DFT results

Compound & Case & Theory & Remark & Result \\
\hline
a-In-Ga-O (cation ratio In:Ga = 1:1) & O atom (neighbours In at 2.03 Å (which has 6 O), In at 2.07 Å (6 O), In at 2.14 Å (6 O)), sample 3, generated by quenching, no defect introduced, smeared by 1 eV, energy axis anchored to the peak position measured for ZnO & r²SCAN with a full core hole & such values missed their lab check; a learned potential made the glass & O K-edge XANES onset energy at σ = 0.25 Mb 531.55 eV; normalized first moment of the O K-edge XAS spectrum over 528–548 eV 538.00 eV; location of the 1st of 2 maxima in the O K-edge absorption cross-section 533.7 eV; E_peak (O K-edge XAS, 2nd of 2 peaks) 538.6 eV \\
α-cristobalite SiO2(101) with 4.9 single silanols per nm² & recoil ejection of OH from the surface, COM kick to OH along the outward normal, 1 O-Si bond to slab, group's O at depth 0.18 Å from topmost atom, A_cell = 1.63 nm², T = 0 K & r²SCAN+rVV10 on r²SCAN geometries & not checked against measurements & neutral OH removal energy at frozen geometry 6.22 eV \\